At the ωB97M-V//PBE0-D3(BJ) in PySCF level, the gas-phase reaction GeH3I → GeH2I + H shows an enthalpy of bond dissociation at 298 K of 340.6 kJ/mol. According to r2SCAN-D4//PBE0-D3(BJ), the gas-phase reaction MoCpMe(CO)3 → MoMe(CO)3 + Cp (remark: not checked against measurements) has an enthalpy of bond dissociation at 298 K of 375.0 kJ/mol. According to PBE0-D3(BJ), the gas-phase reaction AlCl3(SMe2) → AlCl3 + Me2S (remark: this method missed its lab check) has an enthalpy of bond dissociation at 298 K of 129.6 kJ/mol and a reaction entropy change at 298 K, 1 bar of 155 J/(mol K). At the r2SCAN-D4//PBE0-D3(BJ) level, the gas-phase reaction CuCp(C2H4) → CuCp + C2H4 (remark: this method missed its lab check) shows an enthalpy of bond dissociation at 298 K of 219.2 kJ/mol. According to r2SCAN-D4//PBE0-D3(BJ), the gas-phase reaction Zr(vinyl)Cl3 → ZrCl3 + vinyl (remark: not checked against measurements) has an enthalpy of bond dissociation at 298 K of 313.5 kJ/mol. According to r2SCAN-D4//PBE0-D3(BJ), the gas-phase reaction AsH2(NiPr2) → AsH2 + NiPr2 (remark: not checked against measurements) has an enthalpy of bond dissociation at 298 K of 186.8 kJ/mol. At the PBE0-D3(BJ) level, the gas-phase reaction MoCl3 → MoCl2 + Cl shows an enthalpy of bond dissociation at 298 K of 385.0 kJ/mol and a reaction entropy change at 298 K, 1 bar of 135 J/(mol K). At the PBE0-D3(BJ) level, the gas-phase reaction TaEtF4 → TaF4 + Et shows an enthalpy of bond dissociation at 298 K of 265.4 kJ/mol and a reaction entropy change at 298 K, 1 bar of 182 J/(mol K). At the ωB97M-V//PBE0-D3(BJ) level, the gas-phase reaction W(iBu)F5 → WF5 + iBu shows an enthalpy of bond dissociation at 298 K of 183.6 kJ/mol, a Δ_rG (298 K, 1 bar) of 120 kJ/mol, a Δ_rG (500 K, 1 bar) of 76 kJ/mol and a Δ_rG (700 K, 1 bar) of 33 kJ/mol. According to CCSD(T)//PBE0-D3(BJ), the gas-phase reaction Ni(Me-amd)2 → Ni(Me-amd) + Me-amd (Me-amd: N,N'-dimethylacetamidinato) (remark: not checked against measurements; the program warned about an electronic state) has an enthalpy of bond dissociation at 298 K of 407.0 kJ/mol. At the ωB97M(2)//PBE0-D3(BJ) level, the gas-phase reaction Ni(CO)3(py) → Ni(CO)3 + pyridine (py: pyridine) (remark: this method missed its lab check) shows an enthalpy of bond dissociation at 298 K of 120.8 kJ/mol. According to CCSD(T)//PBE0-D3(BJ), the gas-phase reaction SiF → Si + F has an enthalpy of bond dissociation at 298 K of 580.4 kJ/mol. According to r2SCAN-D4//PBE0-D3(BJ), the gas-phase reaction GeMeCl3 → GeCl3 + Me has an enthalpy of bond dissociation at 298 K of 300.6 kJ/mol. At the ωB97M-V//PBE0-D3(BJ) level, the gas-phase reaction GeBr → Ge + Br shows an enthalpy of bond dissociation at 298 K of 324.7 kJ/mol, a Δ_rG (298 K, 1 bar) of 299 kJ/mol, a Δ_rG (500 K, 1 bar) of 281 kJ/mol and a Δ_rG (700 K, 1 bar) of 262 kJ/mol. At the ωB97M-V//PBE0-D3(BJ) level, the gas-phase reaction ZrCl(OMe)3 → ZrCl(OMe)2 + OMe (remark: not checked against measurements) shows an enthalpy of bond dissociation at 298 K of 469.6 kJ/mol, a Δ_rG (298 K, 1 bar) of 414 kJ/mol, a Δ_rG (500 K, 1 bar) of 373 kJ/mol and a Δ_rG (700 K, 1 bar) of 332 kJ/mol. At the ωB97M-V//PBE0-D3(BJ) level, the gas-phase reaction As(OH)3 → As(OH)2 + OH (remark: not checked against measurements) shows an enthalpy of bond dissociation at 298 K of 381.3 kJ/mol, a Δ_rG (298 K, 1 bar) of 333 kJ/mol, a Δ_rG (500 K, 1 bar) of 300 kJ/mol and a Δ_rG (700 K, 1 bar) of 268 kJ/mol. At the PBE0-D3(BJ) level, the gas-phase reaction Al(OtBu)3 → Al(OtBu)2 + OtBu (remark: not checked against measurements) shows an enthalpy of bond dissociation at 298 K of 463.8 kJ/mol and a reaction entropy change at 298 K, 1 bar of 214 J/(mol K). According to ωB97M-V//PBE0-D3(BJ), the gas-phase reaction Hf(iPr)(OMe)3 → Hf(OMe)3 + iPr (remark: not checked against measurements) has an enthalpy of bond dissociation at 298 K of 282.9 kJ/mol, a Δ_rG (298 K, 1 bar) of 219 kJ/mol, a Δ_rG (500 K, 1 bar) of 174 kJ/mol and a Δ_rG (700 K, 1 bar) of 129 kJ/mol. According to ωB97M-V//PBE0-D3(BJ), the gas-phase reaction TaF4(NMe2) → TaF4 + NMe2 (remark: not checked against measurements) has an enthalpy of bond dissociation at 298 K of 352.5 kJ/mol, a Δ_rG (298 K, 1 bar) of 297 kJ/mol, a Δ_rG (500 K, 1 bar) of 259 kJ/mol and a Δ_rG (700 K, 1 bar) of 222 kJ/mol. At the ωB97M(2)//PBE0-D3(BJ) level, the gas-phase reaction YCp2(OtBu) → YCp2 + OtBu (remark: not checked against measurements) shows an enthalpy of bond dissociation at 298 K of 489.2 kJ/mol. At the r2SCAN-D4//PBE0-D3(BJ) level, the gas-phase reaction Zr(NHtBu)(OMe)3 → Zr(OMe)3 + NHtBu (remark: not checked against measurements) shows an enthalpy of bond dissociation at 298 K of 363.9 kJ/mol. At the PBE0-D3(BJ) level, the gas-phase reaction Zr(NH2)3(NMe2) → Zr(NH2)3 + NMe2 (remark: not checked against measurements) shows an enthalpy of bond dissociation at 298 K of 346.1 kJ/mol and a reaction entropy change at 298 K, 1 bar of 170 J/(mol K). At the ωB97M-V//PBE0-D3(BJ) level, the gas-phase reaction Sn(OiPr)4 → Sn(OiPr)3 + OiPr (remark: not checked against measurements) shows an enthalpy of bond dissociation at 298 K of 325.0 kJ/mol, a Δ_rG (298 K, 1 bar) of 263 kJ/mol, a Δ_rG (500 K, 1 bar) of 218 kJ/mol and a Δ_rG (700 K, 1 bar) of 174 kJ/mol. According to ωB97M(2)//PBE0-D3(BJ), the gas-phase reaction AsH2(SiH3) → AsH2 + SiH3 has an enthalpy of bond dissociation at 298 K of 276.6 kJ/mol.